First-principles data

Within r2SCAN, Sr3In2O6 (space group I4/mmm) is found to have a vertical energy gap from the conduction band edge to the next band up of 2.08 eV, a minimum energy spacing between the highest and second-highest valence bands near the band edge of 0.05 eV, a hole effective mass in the lightest direction of 0.62 m0, a splitting between the spin-up and spin-down valence band maxima of 0.00 eV and a VB1–VB2 splitting at the VBM of 0.05 eV.
La2W3O12 (space group C2/c) was studied in HSE06, where its calculated lowest direct bandgap equals 5.43 eV and its calculated band gap with SOC equals 5.33 eV.
Within r²SCAN+rVV10, the (110) surface of BiTiNbO6 (space group Pna21) (remark: about 0.7 eV more on a face of like energy) is found to have an ionisation energy I at the semilocal level of 5.80 eV and a semilocal electron affinity χ = E_vac − E_C of 3.06 eV.
LiEr3Ir2 (space group P4/mmm) was studied in PBEsol, where its volume equals 20.9 A^3/atom.
Mo3N2 (space group Immm) was studied in r²SCAN+rVV10, where its shear modulus of elasticity equals 169 GPa and its elastic modulus (E) equals 436 GPa.
Within r2SCAN, the (113) surface of Y2RhGa8 (space group P4/mmm) is found to have a WF of 4.18 eV.
Within r2SCAN, Pr2NbO4(AsO4) (space group I-4m2) (remark: 4f moments left out) is found to have a net magnetic moment μ of 0.00 μ_B/atom.
Within r²SCAN+rVV10, CdAl4As4S (space group R3m) is found to have a formation energy of -0.66 eV per atom.
Within r²SCAN+rVV10, Ba3BiAs4(001) surface (space group Immm) is found to have a WF of 2.21 eV.
BeP2 (beryllium diphosphide) (space group I41/amd) was studied in HSE06, where its calculated band gap equals 0.38 eV.
Within r2SCAN, Zn16NbSi15O48 (space group P1) is found to have a formation energy of -2.43 eV per atom.
LuIn2 (space group Cmmm) was studied in r²SCAN+rVV10, where its net magnetic moment μ equals 0.00 μ_B/atom.
Within HSE06, SrLaCuSe3 (space group Pnma) is found to have a calculated lowest direct bandgap of 1.17 eV.
Within HSE06, SrCa3Ti4O12 (space group Pm) is found to have a ρ of 4.34 g/cm3 and a decomposition energy (negative if stable) of 10 meV atom⁻¹.
Ag3ZnAl2 (space group Pmmn) was studied in r²SCAN+rVV10, where its shear modulus of elasticity equals 44 GPa and its elastic modulus (E) equals 116 GPa.
TiNbOs(010) surface (space group Cmcm) (slab: large) was studied in r2SCAN, where its adsorption energy E_ads of F at the r2SCAN level equals -2.084 eV.
DyHfF7 (space group P21) was studied in G0W0 with the Bethe-Salpeter equation (from r²SCAN) (remark: 4f levels left out), where its calculated optical band gap (G0W0-BSE) equals 9.20 eV, its lowest zero-momentum exciton energy E_X (G0W0/BSE) equals 9.24 eV and its calculated exciton binding energy included in the optical gap equals 2.31 eV.
Mn2Fe3(20-1) surface (space group C2/c) was studied in r2SCAN, where its r2SCAN-calculated energy of nondissociative adsorption of NH3 equals -0.89 eV.
Within HSE06, K2ZnSnTe4 (space group I-42m) is found to have a calculated band gap of 1.28 eV.
Y3InO6(21-34) surface (space group R-3) was studied in r²SCAN+rVV10, where its semilocal electron affinity χ = E_vac − E_C equals 1.36 eV and its ionisation energy I at the semilocal level equals 5.56 eV.
Zr2Ni3 (space group Fdd2) was studied in r2SCAN, where its formation energy equals -0.40 eV per atom.
Within r2SCAN, Ag2PdF5 (space group C2/c) is found to have a B_0 of 60 GPa.
Within an optimally tuned hybrid (PBE-based), Zn3Mo2O9 (space group P21/m) is found to have a tuned short-range exact-exchange admixture of 23.9 % and a spread Ω of the Wannier function used in the optimal tuning of 1.03 Å².
Within r2SCAN, scheelite-type hafnium(IV) silicate(001) surface (space group I41/a) is found to have an ionisation energy of 7.77 eV.
The (01-15) surface of Li2CuGa2 (space group R-3m) was studied in r2SCAN, where its surface energy γ equals 0.74 J/m2.
Within G0W0 from r²SCAN (with r²SCAN's spin-orbit coupling added), BaIn2O4 (space group P21/c) is found to have a calculated min. direct gap (G0W0, incl. SOC) of 3.09 eV and a calculated difference between the direct and fundamental band gaps (G0W0+SOC) of 0.00 eV.
AlZr3N2 (space group P63/mmc) was studied in r²SCAN, from the Fermi surface, where its mean intraband plasma frequency equals 2.71 eV.
Sb4O(NO3)(PO4)3(021) surface (space group Cm) was studied in r²SCAN+rVV10 (remark: perhaps lowered by a distortion), where its surface energy γ equals 0.54 J/m2.
Within r2SCAN, YZr2N3(110) surface (space group I4/mmm) is found to have a WF of 1.80 eV.
TaNbSe (space group P4/nmm) was studied in r2SCAN, where its volume equals 19.4 A^3/atom.
Cd2OS (space group Pna21) was studied in r²SCAN+rVV10, where its net magnetic moment μ equals 0.00 μ_B/atom.
Within r2SCAN, pyrochlore thulium stannate (remark: 4f moments left out) is found to have a net magnetic moment μ of 0.00 μ_B/atom.